WO3 (P4/nmm) / DFT-PBE (remark: doubtful: it includes the strain energy of another functional's geometry) / energy relative to the P21/c phase: 0.69 meV atom⁻¹
cubic HfO2 (Fm-3m) / DFT-PBE / energy relative to the P21/c phase: 80.34 meV atom⁻¹
iron(III) tantalate (Cmmm) / PET-OMat-S (machine-learned potential) (remark: not the ground state) / energy relative to the P21/c phase: -3.25 meV atom⁻¹
HZO (I4$_1$/a) / LDA (VWN) (remark: doubtful: it includes the strain energy of another functional's geometry) / energy relative to the P21/c phase: -60.29 meV atom⁻¹
selenium (R$\bar{3}$) / DFT (LDA) (remark: doubtful: it includes the strain energy of another functional's geometry) / energy relative to the P21/c phase: -25.28 meV atom⁻¹
ZrSe2 (Pca21) / LAK (remark: doubtful: it includes the strain energy of another functional's geometry) / energy relative to the P21/c phase: 41.44 meV atom⁻¹
silver telluride (I4/mmm) / PET-OMAD-S (machine-learned potential) / energy relative to the P21/c phase: 65.41 meV atom⁻¹
copper(II) chloride (P4/mmm) / DFT (LDA) (remark: doubtful: the reference from which the result counts may be unsound) / energy relative to the P21/c phase: 306.7 meV atom⁻¹
NaSb (P6$_3$/mmc), initially wurtzite / PET-OMat-S (machine-learned potential) / energy relative to the P21/c phase: 630.1 meV atom⁻¹
ZrO2 (P42/nmc) / TPSS (remark: doubtful: it includes the strain energy of another functional's geometry) / energy relative to the P21/c phase: 26.34 meV atom⁻¹
magnesium metasilicate (Pnma) / r2SCAN+D3(BJ) (remark: doubtful: it includes the strain energy of another functional's geometry) / energy relative to the P21/c phase: 168.7 meV atom⁻¹
cubic double perovskite WCaSr$_2$O$_6$ / DFT-PBE (remark: doubtful: it includes the strain energy of another functional's geometry) / energy relative to the P21/c phase: 58.71 meV atom⁻¹
SbNbO$_4$ (Pnna) / DFT-r2SCAN / energy relative to the P21/c phase: -41.05 meV atom⁻¹
HMnO$_2$ (Pnma), relaxed from Pnma / PBE+U (remark: not the ground state; doubtful: it includes the strain energy of another functional's geometry) / energy relative to the P21/c phase: -0.59 meV atom⁻¹
NbNO (C2/m) / SevenNet-l3i5+D3(BJ) (machine-learned potential) / energy relative to the P21/c phase: 97.85 meV atom⁻¹
TiO2 (P42/nmc) / DFT-r2SCAN / energy relative to the P21/c phase: 80.59 meV atom⁻¹
VTiO$_4$ (I$\bar{4}$m2), Imm2 starting structure / MACE-MPA-0 (machine-learned potential) / energy relative to the P21/c phase: 5.59 meV atom⁻¹
arsenic monosulfide (P6$_3$mc) / r2SCAN+rVV10 (remark: doubtful: it includes the strain energy of another functional's geometry) / energy relative to the P21/c phase: 609.5 meV atom⁻¹